DFT results

When white tin (Sn) is calculated with revTPSS, the DOS near EF (about ±0.2 eV) is 0.456 states/eV per atom and the avg. Fermi velocity vF is 13.09 10⁵ m/s.
When NbWTe4 [Cm] is calculated with rev-vdW-DF2, the DOS near EF (about ±0.2 eV) is 0.548 states/eV per atom.
We ran DFT-PBEsol on IrSn2 [Fm-3m] (under biaxial strain of +1.6% in the (001) plane, other dimensions fixed) and found that its DOS near EF (about ±0.2 eV) is 0.460 states/eV per atom, its avg. Fermi velocity vF is 7.274 10⁵ m/s, its E_strain is 8.355 meV per atom and its average of the two in-plane principal stresses (tension taken as positive) is 4.239 GPa.
We ran DFT (LDA) on Ir2Co3Rh [Pmm2] and found that its DOS near EF (about ±0.2 eV) is 1.413 states/eV per atom, its spin polarisation in the vicinity of the Fermi level is -15.58 % and its maximum atom-resolved spin moment is 1.586 μB.